Simulation summary

Formula	Symmetry	Functional	Result
Ca3La3YS8	R-3m	r²SCAN+rVV10	reflectance at a wavelength of 450 nm 13 %; reflectance at a wavelength of 550 nm 10 %; reflectance at a wavelength of 633 nm 11 %; reflectance at a wavelength of 650 nm 10 %
BaBiTaO6	P-31c, #163	r2SCAN	stiffness matrix element C11 184 GPa; stiffness matrix element C12 102 GPa; stiffness matrix element C13 46.2 GPa; stiffness matrix element C33 82.5 GPa; stiffness matrix element C44 29.5 GPa; stiffness matrix element C15 14.3 GPa